When B diffusion in fcc Rh along the Σ3 (111) symmetric tilt grain boundary with tilt axis [11̄0] is calculated with DFT-PBEsol (remark: the same calculation in r2SCAN missed its lab check), the E_segr vs the solute in its ground-state site in bulk Rh (<0 = bound) is 0.00 eV.